First-principles data

Crystal; Functional; Remark; Reciprocal of the frozen-ion interface capacitance per unit area [m²/F]; Extra SiO₂-equivalent thickness with electronic screening only [Å]
LaOBr(001)/TiAl(110) interface; r2SCAN+rVV10; "an idealized interface; this method failed its lab check"; -0.8; -0.3
tetragonal ZrO2(101)/WN(0001) interface; r2SCAN+rVV10; "an idealized interface; this method failed its lab check"; -1.3; -0.5
Fm-3m SrF2(111) on Fm-3m Rh(111); r2SCAN+rVV10; "an idealized interface; this method failed its lab check"; 0.2; 0.1
BaZrO3(100) (distorted by relaxation)/Pd(100) interface; r2SCAN+rVV10; "an idealized interface; this method failed its lab check"; -1.8; -0.6
SiO2(101) (P4_12_12)/WN(0001) interface; r2SCAN+rVV10; "an idealized interface; this method failed its lab check"; -1.5; -0.5
LaOCl(001)/Nb(110) interface; r2SCAN+rVV10; "carriers leaked into the film; an idealized interface; this method failed its lab check"; -2.8; -1.0
monoclinic HfZrO4(10-2)/WC(11-20) interface; r2SCAN+rVV10; "an idealized interface; this method failed its lab check"; 1.4; 0.5
CaZrO3(010)/Cu(100) interface; r2SCAN+rVV10; "an idealized interface; this method failed its lab check"; -0.9; -0.3